Relaxed structures from a DFT study of these cases:
- C on O's site with added H near the interface of amorphous HfO2 on amorphous In2O3
- C on O's site near the interface of amorphous HfO2 on amorphous In2O3

They can include metastable forms and reference structures, such as a clean host or a free molecule. Learned potentials proposed many of the starting structures, and made any amorphous part.

A periodic cell (CHHf40In52O157, charge +6, net moment 1 μB), relaxed in r2SCAN:
251
Lattice="11 0 0 0 11 0 0 0 26.2338" pbc="T T T"
O 7.728 3.724 0.008
O 9.523 6.924 0.212
Hf 7.775 8.056 0.243
In 2.027 5.419 0.297
O 5.833 9.386 0.307
O 10.94 4.426 0.379
Hf 5.864 5.27 0.364
O 4.093 6.209 0.44
In 9.749 0.121 0.621
O 1.155 0.819 0.615
O 7.745 0.99 0.737
In 4.163 8.202 0.949
O 2.721 3.527 1.111
O 2.474 9.46 1.183
In 5.939 0.18 1.527
O 8.54 9.468 1.546
In 0.737 2.781 1.626
O 6.859 6.847 1.598
O 3.981 1.159 1.706
In 0.541 8.451 1.748
In 10.174 5.625 1.945
In 8.071 2.795 2.025
O 1.633 6.673 1.994
O 9.947 1.674 2.072
O 5.593 4.478 2.222
In 2.254 0.153 2.482
O 6.297 1.889 2.807
In 4.236 2.985 2.836
O 8.55 4.672 2.851
O 10.146 7.441 3.032
O 4.454 7.584 3.003
O 0.509 4.411 3.055
O 0.463 10.057 3.191
In 6.843 5.78 3.363
O 1.444 1.826 3.498
In 2.901 6.283 3.533
In 8.014 9.055 3.462
O 6.075 10.095 3.469
In 10.3 0.949 4.055
O 8.251 2.143 4.112
O 3.32 4.424 4.36
O 3.074 10.428 4.409
O 7.847 7.309 4.501
In 4.584 8.932 4.6
In 6.54 0.881 4.743
O 4.529 2.055 4.724
In 1.236 3.583 4.808
O 8.478 10.579 4.824
In 10.2 6.687 4.944
In 1.265 9.436 5.128
O 2.591 7.657 5.154
O 6.535 4.914 5.275
O 10.331 2.683 5.352
In 8.418 3.563 5.722
O 0.06 0.091 5.839
O 0.771 5.485 5.845
In 3.345 0.915 6.016
In 4.939 3.734 5.97
O 10.7 8.379 6.008
O 5.398 7.904 6.205
O 6.784 2.379 6.344
O 9.037 5.56 6.254
In 7.114 6.656 6.411
O 5.403 10.864 6.418
O 1.797 2.43 6.589
In 9.339 9.858 6.584
In 2.498 6.361 6.84
O 2.463 10.124 6.943
In 10.905 1.699 7.332
O 4.182 5.16 7.348
O 7.913 8.457 7.444
O 4.206 2.242 7.51
O 9.404 3.236 7.726
In 10.527 5.101 7.733
In 5.901 9.256 7.755
In 6.04 1.387 8.011
C 2.151 10.234 8.185
O 9.842 0.083 8.253
O 1.546 4.994 8.358
In 2.752 3.314 8.532
O 7.279 5.765 8.47
O 2.281 7.607 8.539
O 10.582 7.14 8.627
H 3.172 7.846 8.877
In 0.319 9.248 9.028
O 2.97 10.803 8.95
O 5.047 7.888 9.108
O 6.746 10.755 9.064
In 5.29 5.61 9.186
In 8.541 7.388 9.21
O 6.351 2.995 9.266
O 1.149 2.136 9.4
In 8.261 3.782 9.492
O 10.093 4.773 9.902
In 1.175 6.288 9.988
O 9.464 9.164 10.014
In 8.581 0.097 10.085
O 3.938 4.215 10.095
O 9.179 2.047 10.629
In 2.009 0.707 10.768
O 1.036 9.948 10.933
In 0.083 3.155 10.989
In 5.341 2.84 11.139
O 7.536 7.577 11.052
In 5.12 8.125 11.141
O 2.97 7.33 11.21
O 7.312 4.233 11.412
O 5.381 6.073 11.352
O 3.68 1.576 11.495
O 1.461 4.818 11.549
O 0.111 7.22 11.519
O 6.613 1.4 11.993
In 3.476 5.4 12.008
In 9.293 8.363 12.027
O 8.508 10.375 12.215
In 1.61 8.503 12.306
O 0.997 1.741 12.489
In 8.203 2.72 12.507
In 7.226 6.005 12.523
O 10.108 3.715 12.852
In 10.854 5.623 12.946
O 4.519 3.76 13.002
O 5.58 8.924 12.965
In 6.595 10.702 13.13
In 2.894 2.436 13.296
O 9.059 6.698 13.31
O 10.87 8.974 13.478
O 3.039 9.112 13.621
In 9.868 10.763 13.814
O 9.132 1.656 14.043
O 3.721 6.132 14.039
O 1.522 3.915 14.209
O 7.094 3.519 14.263
O 6.319 6.191 14.421
O 3.64 1.049 14.641
Hf 0.013 2.642 14.577
O 0.618 6.444 14.709
Hf 4.446 8.073 14.746
O 8.729 9.237 14.845
Hf 5.332 4.373 14.86
In 2.199 10.52 14.901
O 0.409 0.572 15.004
O 6.796 0.425 15.098
Hf 10.416 8.05 15.379
Hf 2.295 5.525 15.482
Hf 7.865 2.269 15.707
O 9.631 3.649 15.674
O 6.145 8.515 15.709
O 1.197 8.873 15.74
O 3.524 3.895 15.84
O 3.812 9.767 16.132
O 9.139 6.529 16.246
Hf 4.87 0.657 16.28
O 5.84 2.625 16.346
O 3.315 7.177 16.285
Hf 7.104 6.908 16.385
O 9.092 0.833 16.548
O 0.859 2.396 16.553
Hf 7.999 10.084 16.553
O 5.713 5.387 16.665
O 10.035 9.447 17.014
Hf 9.328 4.763 17.324
O 1.657 5.054 17.332
Hf 2.3 8.554 17.405
Hf 0.024 0.769 17.453
O 8.005 3.242 17.547
O 6.225 10.768 17.503
O 3.603 1.224 17.669
Hf 2.494 3.134 17.656
O 7.716 8.381 17.704
O 1.497 10.436 17.878
Hf 6.199 4.024 18.029
O 0.625 7.487 18.028
O 7.591 5.662 18.229
O 4.323 3.545 18.518
O 10.559 4.465 18.793
Hf 9.989 8.642 18.914
O 8.452 10.353 18.858
O 10.013 1.576 19.048
O 1.431 1.697 18.951
O 3.147 9.085 19.213
Hf 6.532 9.692 19.169
Hf 1.171 5.838 19.316
Hf 2.881 0.176 19.406
O 5.788 7.869 19.369
O 3.091 6.324 19.491
O 2.081 3.914 19.624
O 8.995 7.24 19.891
O 4.941 10.766 19.911
Hf 0.185 2.943 20.14
O 6.107 4.45 20.089
Hf 7.103 6.411 20.2
O 10.517 9.97 20.291
Hf 8.91 0.596 20.466
Hf 4.071 3.679 20.509
O 0.441 7.484 20.542
Hf 3.99 7.673 20.491
O 7.2 1.811 20.632
O 3.643 1.723 20.805
O 7.163 10.25 21.1
O 0.26 4.932 21.17
O 8.412 5.128 21.235
O 1.923 10.764 21.237
O 9.569 2.474 21.393
Hf 5.616 0.795 21.538
O 5.44 6.638 21.457
Hf 0.847 9.104 21.737
Hf 9.87 6.532 21.79
Hf 7.447 3.509 21.856
O 1.086 2.453 21.982
O 3.188 4.715 21.964
O 7.772 7.582 22.001
O 2.752 8.093 22.028
O 5.37 2.863 22.166
O 9.326 0.107 22.417
O 10.016 8.496 22.625
Hf 2.511 1.094 22.813
O 4.272 10.926 22.753
Hf 1.325 4.432 22.947
Hf 8.072 9.515 22.903
O 6.454 4.811 23.2
O 0.706 6.483 23.157
Hf 10.259 1.752 23.303
Hf 6.384 6.842 23.348
O 6.801 0.375 23.563
O 8.269 2.911 23.609
Hf 4.447 4.375 23.61
O 6.171 8.878 23.645
O 3.022 2.803 23.827
O 9.28 6.206 23.82
O 4.465 6.463 23.835
O 1.15 9.018 23.842
O 0.864 0.58 23.875
O 10.839 3.607 24.006
Hf 2.596 7.317 23.969
O 2.504 5.187 24.473
Hf 5.067 10.336 24.55
Hf 10.488 7.762 24.662
O 8.637 8.913 24.801
O 3.204 0.427 24.897
O 9.358 1.135 25.049
O 3.506 8.89 25.041
Hf 7.404 1.764 25.083
In 9.327 4.585 25.115
O 6.807 6.592 25.347
O 5.024 3.787 25.482
Hf 1.718 10.207 25.462
O 1.267 7.246 25.649
O 5.532 1.042 25.686
In 3.631 2.182 25.948
O 10.88 9.446 26.224

A periodic cell (CHHf40In52O157, charge +7), relaxed in r2SCAN:
251
Lattice="11 0 0 0 11 0 0 0 26.2338" pbc="T T T"
O 7.702 3.72 0.025
In 1.934 5.479 0.25
O 9.487 6.941 0.257
Hf 7.718 8.096 0.255
O 5.786 9.406 0.295
Hf 5.775 5.332 0.383
O 10.889 4.46 0.535
O 3.996 6.251 0.507
In 9.688 0.144 0.599
O 1.053 0.775 0.575
O 7.701 0.969 0.723
In 4.067 8.271 0.949
O 2.628 3.589 1.052
O 2.362 9.5 1.188
In 0.712 2.694 1.403
In 5.856 0.23 1.5
O 6.806 6.909 1.625
O 8.595 9.446 1.557
O 3.847 1.183 1.667
In 0.307 8.582 1.809
O 1.366 6.791 1.864
O 9.915 1.766 1.993
In 10.122 5.74 2.049
In 7.992 2.809 2.078
O 5.568 4.536 2.227
In 2.212 0.168 2.524
O 6.167 1.946 2.706
In 4.245 2.981 2.821
O 8.516 4.713 2.908
O 4.183 7.679 3.01
O 0.403 10.166 3.24
O 1.397 1.998 3.35
O 9.912 7.576 3.259
In 6.764 5.812 3.384
In 2.67 6.277 3.392
O 6.08 10.145 3.382
In 8.062 8.96 3.477
O 0.54 5.076 3.563
In 10.271 1.111 4.03
O 8.358 2.095 4.111
O 3.383 4.478 4.248
In 4.737 8.967 4.545
O 3.034 10.438 4.51
In 6.618 0.934 4.617
O 6.947 7.58 4.574
O 4.55 2.079 4.766
In 1.422 3.6 4.827
O 8.415 10.525 4.81
In 10.88 6.615 4.938
O 1.967 7.536 5
In 1.203 9.535 5.193
O 6.725 4.895 5.324
O 10.565 2.783 5.411
In 8.607 3.573 5.584
O 10.976 0.155 5.809
In 5.119 3.689 5.958
In 3.485 0.858 6.113
O 9.344 5.611 6.08
O 1.143 5.334 6.167
O 10.634 8.406 6.199
O 6.908 2.387 6.322
O 5.464 10.783 6.291
In 7.49 6.579 6.368
O 4.509 7.96 6.396
O 1.987 2.435 6.608
In 9.246 9.944 6.573
In 2.881 6.575 6.806
O 2.279 10.323 7.23
In 0.066 1.706 7.3
O 7.774 8.47 7.326
O 4.361 5.028 7.384
H 10.475 7.553 7.478
O 4.329 2.105 7.654
O 9.533 3.239 7.722
In 10.754 5.035 7.706
In 5.708 9.222 7.704
In 6.233 1.431 8.006
C 2.778 9.502 8.104
O 2.102 8.385 8.273
O 10.069 10.968 8.313
In 2.892 3.452 8.402
O 7.534 5.675 8.443
O 10.428 7.18 8.426
O 1.956 5.39 8.471
O 3.794 9.8 8.784
O 6.92 10.754 8.934
In 0.13 9.202 9.018
In 5.543 5.321 9.226
O 5.756 7.687 9.161
O 1.314 2.184 9.318
O 6.471 3.11 9.3
In 8.05 7.578 9.278
In 8.473 3.836 9.473
O 10.462 4.75 9.827
O 9.324 9.11 10.033
O 4 4.091 10.143
In 1.258 6.191 10.14
In 8.592 0.136 10.155
In 2.137 0.748 10.641
O 9.303 2.064 10.594
O 1.26 9.933 10.595
In 0.215 3.109 11.011
In 5.343 2.694 11.111
O 3.037 7.285 11.138
In 5.168 8.016 11.121
O 7.542 7.607 11.302
O 7.669 4.361 11.376
O 5.49 5.956 11.361
O 3.825 1.333 11.54
O 0.154 7.266 11.451
O 1.571 4.793 11.699
O 6.756 1.353 11.85
In 3.6 5.351 12.035
In 9.334 8.38 12.088
In 1.672 8.573 12.17
O 8.56 10.402 12.231
O 1.128 1.664 12.33
In 8.278 2.732 12.477
In 7.358 5.969 12.63
O 10.21 3.691 12.847
O 5.526 8.94 12.929
O 4.561 3.651 12.99
In 10.953 5.601 12.991
In 6.604 10.684 13.091
In 2.91 2.378 13.292
O 9.231 6.734 13.415
O 10.956 9.047 13.394
O 3.007 9.1 13.581
In 9.882 10.775 13.872
O 9.161 1.675 14.034
O 3.839 6.087 14.064
O 7.097 3.436 14.201
O 1.556 3.849 14.243
O 6.473 6.069 14.48
O 3.645 1.004 14.626
Hf 0.002 2.671 14.655
O 0.691 6.421 14.739
Hf 4.421 8.116 14.752
O 8.75 9.213 14.789
Hf 5.357 4.318 14.87
In 2.181 10.495 14.883
O 0.453 0.622 14.966
O 6.8 0.403 15.053
Hf 10.406 7.996 15.341
Hf 2.358 5.497 15.51
O 6.159 8.479 15.648
Hf 7.864 2.242 15.694
O 9.596 3.669 15.677
O 1.166 8.873 15.728
O 3.547 3.849 15.846
O 3.812 9.747 16.096
Hf 4.859 0.655 16.271
O 5.842 2.608 16.314
O 9.133 6.522 16.273
O 3.306 7.185 16.274
Hf 7.085 6.871 16.41
O 9.106 0.796 16.505
Hf 7.989 10.039 16.524
O 0.808 2.409 16.608
O 5.681 5.355 16.68
O 9.992 9.365 16.985
O 1.693 5.041 17.338
Hf 9.298 4.757 17.352
Hf 2.259 8.543 17.404
Hf 0.003 0.771 17.495
O 7.985 3.217 17.543
O 6.226 10.759 17.467
O 3.572 1.196 17.644
Hf 2.487 3.114 17.681
O 7.661 8.375 17.693
O 1.461 10.422 17.881
O 0.619 7.465 18.02
Hf 6.188 4.004 18.051
O 7.571 5.644 18.242
O 4.322 3.491 18.532
O 10.564 4.464 18.781
O 8.446 10.351 18.834
Hf 9.976 8.629 18.915
O 9.986 1.592 19.05
O 1.418 1.685 18.971
O 3.136 9.086 19.191
Hf 6.52 9.697 19.156
Hf 1.163 5.836 19.324
Hf 2.869 0.168 19.417
O 5.773 7.876 19.374
O 3.08 6.324 19.487
O 2.071 3.908 19.63
O 8.953 7.255 19.888
O 4.93 10.772 19.898
O 6.074 4.465 20.094
Hf 0.167 2.948 20.152
Hf 7.069 6.419 20.226
O 10.494 9.982 20.276
Hf 8.881 0.599 20.467
Hf 4.053 3.677 20.524
O 0.399 7.493 20.518
Hf 3.973 7.681 20.484
O 7.174 1.821 20.628
O 3.622 1.719 20.808
O 7.152 10.255 21.083
O 0.232 4.93 21.156
O 8.392 5.131 21.234
O 1.896 10.771 21.231
O 9.544 2.483 21.39
Hf 5.593 0.801 21.544
O 5.407 6.654 21.473
Hf 0.812 9.116 21.723
Hf 9.841 6.54 21.793
Hf 7.424 3.516 21.865
O 1.054 2.474 21.997
O 3.158 4.723 21.966
O 7.744 7.576 22.012
O 2.72 8.111 21.999
O 5.344 2.869 22.167
O 9.296 0.122 22.415
O 9.977 8.509 22.617
O 4.234 10.93 22.746
Hf 2.476 1.099 22.822
Hf 1.286 4.447 22.948
Hf 8.034 9.534 22.903
O 0.673 6.495 23.104
O 6.424 4.826 23.195
Hf 10.221 1.779 23.31
Hf 6.359 6.856 23.37
O 6.761 0.39 23.551
O 8.245 2.927 23.609
Hf 4.418 4.393 23.611
O 6.126 8.894 23.627
O 3.004 2.81 23.829
O 9.261 6.213 23.841
O 1.118 9.043 23.81
O 0.821 0.601 23.871
O 4.442 6.474 23.864
Hf 2.565 7.337 23.933
O 10.823 3.632 24.073
O 2.471 5.206 24.453
Hf 5.029 10.353 24.543
Hf 10.447 7.791 24.65
O 8.578 8.917 24.796
O 3.157 0.433 24.895
O 9.317 1.155 25.036
O 3.465 8.899 25.042
Hf 7.37 1.798 25.099
In 9.291 4.621 25.176
O 6.779 6.606 25.367
O 4.979 3.836 25.499
O 1.229 7.26 25.549
Hf 1.673 10.2 25.458
O 5.484 1.08 25.666
In 3.603 2.212 25.924
O 10.815 9.451 26.182

A periodic cell (CHHf40In52O157, charge +5), relaxed in r2SCAN:
251
Lattice="11 0 0 0 11 0 0 0 26.2338" pbc="T T T"
O 9.486 6.905 0.214
Hf 7.724 8.086 0.247
In 1.955 5.462 0.257
O 5.806 9.398 0.262
Hf 5.785 5.326 0.379
O 10.905 4.437 0.5
O 4.014 6.259 0.476
In 9.718 0.13 0.6
O 1.053 0.766 0.56
O 7.725 0.949 0.709
O 2.635 3.57 1.03
In 4.098 8.27 0.959
O 2.382 9.49 1.169
In 0.721 2.692 1.439
In 5.878 0.222 1.491
O 8.612 9.426 1.528
O 3.866 1.167 1.643
O 6.796 6.906 1.602
In 0.361 8.554 1.806
O 1.415 6.756 1.887
O 9.926 1.74 2.006
In 10.12 5.716 2.004
In 8.008 2.794 2.079
O 5.552 4.544 2.215
In 2.237 0.153 2.523
O 6.177 1.947 2.675
In 4.255 2.966 2.827
O 8.485 4.724 2.803
O 4.224 7.711 3.014
O 9.941 7.551 3.215
O 0.419 10.142 3.225
O 1.438 1.972 3.339
O 6.145 10.142 3.341
In 6.765 5.805 3.381
In 2.75 6.286 3.408
O 0.486 4.954 3.496
In 8.105 8.952 3.468
In 10.246 1.052 4.053
O 8.352 2.115 4.113
O 3.377 4.455 4.214
O 3.07 10.431 4.46
In 6.633 0.927 4.612
O 6.977 7.576 4.554
In 4.813 8.992 4.573
O 4.591 2.067 4.764
In 1.432 3.559 4.827
O 8.489 10.533 4.774
In 10.897 6.508 4.853
O 1.916 7.52 4.971
In 1.256 9.522 5.173
O 6.744 4.865 5.306
O 10.58 2.707 5.406
In 8.631 3.535 5.648
O 0.001 0.076 5.823
In 5.161 3.657 5.991
O 9.352 5.596 6.034
In 3.524 0.832 6.105
O 1.159 5.302 6.133
O 10.55 8.331 6.16
O 5.471 10.672 6.188
O 6.931 2.336 6.353
In 7.491 6.562 6.366
O 4.543 7.895 6.373
O 2.02 2.396 6.594
In 9.205 9.988 6.619
In 2.898 6.542 6.823
H 10.592 7.822 7.031
O 2.329 10.265 7.153
In 0.096 1.696 7.314
O 7.808 8.455 7.333
O 4.368 4.983 7.396
O 4.352 2.058 7.666
O 9.567 3.262 7.716
In 10.744 5.112 7.707
In 5.738 9.174 7.712
In 6.261 1.431 8.073
C 2.82 9.46 8.052
O 2.163 8.339 8.213
O 10.08 10.994 8.329
In 2.906 3.442 8.402
O 7.574 5.641 8.427
O 1.945 5.367 8.474
O 10.504 7.181 8.536
O 3.812 9.797 8.752
O 6.91 10.715 8.949
In 0.15 9.192 9.032
O 5.763 7.621 9.147
In 5.564 5.346 9.231
O 1.333 2.178 9.329
O 6.485 3.114 9.336
In 8.227 7.511 9.256
In 8.49 3.837 9.479
O 10.45 4.729 9.853
In 8.61 0.135 10.147
In 1.147 6.221 10.099
O 9.354 9.14 10.074
O 4.013 4.09 10.151
In 2.142 0.733 10.639
O 9.305 2.068 10.622
O 1.297 9.903 10.615
In 0.231 3.105 11.018
In 5.332 2.697 11.123
O 3.04 7.284 11.12
In 5.195 8.014 11.096
O 7.579 7.582 11.263
O 7.705 4.391 11.401
O 5.492 5.956 11.407
O 0.146 7.251 11.542
O 3.824 1.322 11.57
O 1.548 4.806 11.685
O 6.737 1.385 11.913
In 3.573 5.353 11.992
In 9.334 8.387 12.098
In 1.7 8.551 12.176
O 8.547 10.409 12.254
O 1.117 1.645 12.37
In 8.282 2.749 12.482
In 7.347 5.996 12.64
O 10.221 3.685 12.88
O 4.554 3.655 13.009
In 10.931 5.606 12.991
O 5.557 8.904 12.951
In 6.592 10.681 13.087
In 2.916 2.368 13.289
O 10.972 9.063 13.421
O 9.218 6.763 13.473
O 3.03 9.046 13.619
In 9.884 10.785 13.861
O 9.152 1.681 14.049
O 3.825 6.057 14.066
O 7.114 3.51 14.235
O 1.571 3.84 14.26
O 6.407 6.158 14.486
O 3.628 0.997 14.646
Hf 0.014 2.662 14.648
Hf 4.474 8.065 14.736
O 0.674 6.404 14.759
O 8.747 9.226 14.805
Hf 5.341 4.351 14.858
In 2.182 10.467 14.87
O 0.443 0.602 15.015
O 6.794 0.411 15.068
Hf 10.406 7.996 15.321
Hf 2.35 5.493 15.503
Hf 7.857 2.252 15.69
O 9.62 3.666 15.689
O 6.17 8.505 15.714
O 1.172 8.851 15.735
O 3.556 3.856 15.87
O 3.815 9.737 16.11
Hf 4.862 0.633 16.267
O 5.843 2.606 16.321
O 9.138 6.525 16.287
O 3.325 7.168 16.275
Hf 7.096 6.883 16.426
O 9.095 0.809 16.519
Hf 7.995 10.053 16.528
O 0.824 2.408 16.614
O 5.695 5.363 16.686
O 10.016 9.402 16.983
Hf 9.312 4.754 17.349
O 1.697 5.039 17.345
Hf 2.284 8.537 17.387
Hf 0.016 0.752 17.466
O 7.994 3.219 17.544
O 6.227 10.751 17.484
O 3.595 1.194 17.658
Hf 2.5 3.109 17.672
O 7.72 8.374 17.717
O 1.487 10.419 17.87
Hf 6.192 3.998 18.038
O 0.629 7.466 18.029
O 7.579 5.64 18.246
O 4.331 3.489 18.535
O 10.571 4.457 18.785
O 8.449 10.36 18.834
Hf 9.972 8.621 18.89
O 10.004 1.576 19.04
O 1.432 1.672 18.97
O 3.14 9.072 19.192
Hf 6.532 9.685 19.156
Hf 1.176 5.829 19.319
Hf 2.879 0.158 19.406
O 5.786 7.858 19.353
O 3.095 6.309 19.493
O 2.083 3.897 19.628
O 8.977 7.233 19.885
O 4.937 10.745 19.91
Hf 0.183 2.933 20.139
O 6.089 4.449 20.094
Hf 7.086 6.405 20.218
O 10.502 9.96 20.262
Hf 8.899 0.591 20.455
Hf 4.065 3.662 20.522
O 0.423 7.473 20.527
Hf 3.986 7.673 20.478
O 7.185 1.805 20.619
O 3.634 1.706 20.805
O 7.166 10.241 21.079
O 0.248 4.917 21.155
O 8.406 5.116 21.226
O 1.904 10.759 21.226
O 9.558 2.472 21.376
Hf 5.61 0.782 21.547
O 5.424 6.649 21.461
Hf 0.825 9.1 21.715
Hf 9.859 6.524 21.784
Hf 7.434 3.501 21.851
O 1.067 2.461 21.987
O 3.173 4.713 21.959
O 7.758 7.568 22
O 2.738 8.097 21.999
O 5.358 2.851 22.165
O 9.315 0.108 22.402
O 9.993 8.496 22.608
O 4.242 10.914 22.738
Hf 2.489 1.085 22.814
Hf 1.302 4.433 22.944
Hf 8.05 9.523 22.894
O 0.688 6.481 23.107
O 6.435 4.813 23.177
Hf 10.232 1.768 23.3
Hf 6.376 6.845 23.36
O 6.773 0.371 23.532
O 8.256 2.897 23.585
Hf 4.431 4.382 23.607
O 6.136 8.881 23.61
O 3.012 2.801 23.816
O 9.27 6.199 23.817
O 4.457 6.463 23.847
O 1.132 9.028 23.805
O 0.833 0.589 23.859
Hf 2.58 7.325 23.937
O 10.825 3.624 24.05
O 2.487 5.195 24.448
Hf 5.043 10.339 24.537
Hf 10.46 7.776 24.643
O 8.589 8.901 24.78
O 3.171 0.424 24.884
O 9.337 1.134 25.024
O 3.479 8.89 25.031
Hf 7.392 1.788 25.097
In 9.305 4.621 25.172
O 6.797 6.587 25.347
O 4.987 3.829 25.489
Hf 1.683 10.195 25.455
O 5.503 1.071 25.644
O 1.24 7.24 25.553
In 3.615 2.199 25.923
O 7.714 3.691 26.221
O 10.834 9.423 26.174

A periodic cell (CHHf40In52O157, charge +5), relaxed in r2SCAN:
251
Lattice="11 0 0 0 11 0 0 0 26.2338" pbc="T T T"
O 7.741 3.735 0.012
O 9.453 6.825 0.115
Hf 7.66 8.089 0.191
Hf 5.923 5.234 0.326
In 2.052 5.464 0.306
O 4.159 6.186 0.308
O 5.772 9.316 0.315
O 1.092 0.793 0.547
O 10.95 4.478 0.542
In 9.711 0.103 0.602
O 7.725 0.977 0.722
O 2.661 3.557 1.038
In 4.056 8.115 1.03
O 2.503 9.555 1.143
In 0.718 2.701 1.425
In 5.902 0.159 1.527
O 6.955 6.751 1.504
O 8.517 9.455 1.457
O 3.899 1.185 1.64
In 0.598 8.512 1.77
O 2.011 6.946 1.868
O 9.953 1.699 2.021
In 9.976 5.712 1.96
In 8.027 2.749 2.116
O 5.56 4.503 2.178
In 2.25 0.215 2.495
O 6.202 1.891 2.699
In 4.283 2.956 2.819
O 8.483 4.658 2.913
O 4.614 7.448 3.047
O 10.121 7.578 2.971
O 0.525 10.134 3.204
O 1.421 2.034 3.356
In 6.696 5.85 3.354
In 8.223 9.033 3.429
O 6.188 10.092 3.432
O 0.529 5.169 3.456
In 2.879 6.268 3.582
In 10.312 1.05 4.098
O 8.381 2.07 4.135
O 3.369 4.389 4.286
O 3.177 10.474 4.347
O 7.727 7.344 4.4
In 6.66 0.925 4.645
In 4.72 8.925 4.561
O 4.612 2.074 4.728
In 1.349 3.671 4.829
In 10.586 6.554 4.83
O 8.643 10.534 4.803
O 2.667 7.7 5.113
In 1.404 9.476 5.141
O 6.608 4.939 5.269
O 10.535 2.781 5.407
In 8.556 3.584 5.607
O 10.807 8.339 5.844
O 0.221 0.126 5.859
In 3.462 0.946 6.018
In 5.082 3.703 5.98
O 1.035 5.505 6.073
O 9.209 5.597 6.143
O 5.469 7.869 6.199
O 6.898 2.44 6.317
In 7.286 6.676 6.339
O 5.606 10.879 6.328
In 9.506 9.802 6.544
O 1.934 2.457 6.592
O 2.905 10.086 6.88
In 2.668 6.532 6.964
In 0.014 1.727 7.342
O 4.206 4.998 7.359
O 8.022 8.457 7.416
O 4.3 2.172 7.558
O 9.504 3.273 7.733
In 10.602 5.158 7.728
In 6.003 9.267 7.669
In 6.165 1.372 7.928
C 2.56 9.941 8.122
O 9.972 0.002 8.281
H 3.289 7.345 8.338
O 1.662 9.05 8.301
In 2.83 3.398 8.43
O 1.586 5.099 8.546
O 7.332 5.707 8.45
O 10.48 7.221 8.759
O 3.13 10.62 9.024
In 5.29 5.652 9.128
O 5.465 7.871 9.132
O 6.714 10.748 9.068
O 6.46 2.901 9.27
In 8.363 7.417 9.275
In 10.925 9.356 9.323
O 1.231 2.144 9.362
In 8.304 3.804 9.448
O 10.134 4.767 9.954
O 3.983 4.185 10.088
In 0.972 6.267 10.108
O 9.113 9.231 10.202
In 8.316 0.188 10.323
In 2.101 0.703 10.682
O 9.207 2.051 10.652
In 0.128 3.128 10.982
O 0.937 10.062 11.015
In 5.364 2.815 11.075
O 2.822 7.344 11.084
In 5.042 8.146 11.094
O 7.482 7.487 11.171
O 5.291 6.101 11.338
O 7.269 4.209 11.393
O 3.774 1.481 11.519
O 10.969 7.264 11.614
O 1.405 4.838 11.66
O 6.697 1.332 11.875
In 3.425 5.388 11.94
In 9.123 8.327 12.211
In 1.526 8.522 12.3
O 1.071 1.762 12.427
O 8.396 10.34 12.413
In 8.219 2.748 12.502
In 7.118 5.931 12.546
O 10.12 3.681 12.867
O 5.491 8.945 12.934
O 4.518 3.748 12.982
In 10.765 5.613 13.018
In 6.45 10.742 13.167
In 2.911 2.418 13.263
O 8.943 6.592 13.405
O 2.986 9.035 13.619
O 10.81 8.951 13.565
In 9.792 10.732 13.94
O 9.106 1.66 14.047
O 3.628 6.104 13.986
O 7.079 3.552 14.251
O 1.513 3.878 14.25
O 6.163 6.245 14.404
O 3.678 1.018 14.6
Hf 0.005 2.624 14.59
Hf 4.443 7.986 14.697
O 0.575 6.435 14.757
Hf 5.28 4.358 14.859
In 2.209 10.505 14.863
O 0.427 0.568 14.957
O 8.702 9.146 14.959
O 6.774 0.432 15.116
Hf 2.259 5.508 15.469
Hf 10.442 8.048 15.488
Hf 7.846 2.283 15.697
O 9.617 3.648 15.678
O 6.091 8.507 15.713
O 1.209 8.907 15.776
O 3.512 3.891 15.854
O 3.78 9.775 16.152
Hf 4.84 0.641 16.294
O 5.817 2.63 16.327
O 9.133 6.526 16.289
O 3.302 7.157 16.258
Hf 7.098 6.932 16.379
O 9.09 0.842 16.522
O 0.834 2.361 16.571
O 5.72 5.387 16.647
Hf 7.982 10.1 16.605
O 10.05 9.524 17.071
Hf 9.302 4.754 17.33
O 1.615 5.036 17.32
Hf 2.336 8.556 17.409
Hf 0.008 0.741 17.491
O 7.977 3.23 17.547
O 6.198 10.772 17.518
O 3.571 1.227 17.666
Hf 2.462 3.129 17.664
O 7.699 8.383 17.708
O 1.48 10.414 17.946
Hf 6.173 4.021 18.02
O 0.589 7.486 17.967
O 7.566 5.658 18.225
O 4.299 3.54 18.518
O 10.532 4.462 18.795
Hf 10.007 8.646 18.941
O 8.413 10.372 18.864
O 1.415 1.703 18.972
O 9.994 1.579 19.054
O 3.188 9.109 19.205
Hf 6.498 9.708 19.197
Hf 1.14 5.843 19.285
Hf 2.873 0.186 19.426
O 3.044 6.384 19.399
O 5.769 7.882 19.36
O 2.062 3.934 19.617
O 8.979 7.243 19.873
O 4.936 10.805 19.93
Hf 0.167 2.954 20.149
O 6.089 4.442 20.075
Hf 7.088 6.41 20.177
O 10.487 9.993 20.307
Hf 8.883 0.611 20.476
Hf 4.059 3.67 20.513
O 0.419 7.519 20.489
Hf 3.963 7.665 20.474
O 7.178 1.819 20.637
O 3.601 1.733 20.828
O 7.149 10.259 21.11
O 0.241 4.946 21.157
O 8.392 5.136 21.214
O 1.895 10.771 21.235
O 9.544 2.494 21.39
O 5.411 6.618 21.409
Hf 5.612 0.802 21.588
Hf 0.826 9.115 21.738
Hf 9.851 6.535 21.771
Hf 7.432 3.518 21.856
O 3.162 4.723 21.94
O 1.048 2.48 21.996
O 7.736 7.601 21.971
O 2.723 8.103 21.998
O 5.347 2.868 22.165
O 9.3 0.13 22.423
O 9.99 8.502 22.601
O 4.235 10.908 22.747
Hf 2.485 1.104 22.814
Hf 8.058 9.527 22.902
Hf 1.301 4.443 22.953
O 0.699 6.5 23.115
O 6.423 4.825 23.164
Hf 10.217 1.786 23.318
Hf 6.347 6.853 23.305
O 6.757 0.396 23.541
O 8.24 2.908 23.599
Hf 4.422 4.391 23.601
O 6.165 8.886 23.654
O 2.993 2.823 23.809
O 9.274 6.205 23.763
O 4.429 6.483 23.762
O 1.117 9.024 23.827
O 0.826 0.594 23.856
Hf 2.569 7.327 23.951
O 10.822 3.642 24.072
O 2.492 5.199 24.459
Hf 10.457 7.77 24.649
Hf 5.019 10.313 24.556
O 8.635 8.924 24.787
O 3.171 0.45 24.866
O 9.324 1.144 25.04
O 3.462 8.895 25.009
Hf 7.369 1.792 25.108
In 9.323 4.679 25.177
O 6.802 6.579 25.268
O 5.077 3.727 25.424
Hf 1.696 10.217 25.447
O 1.226 7.218 25.614
O 5.512 0.992 25.686
In 3.644 2.192 25.927
O 10.874 9.417 26.217
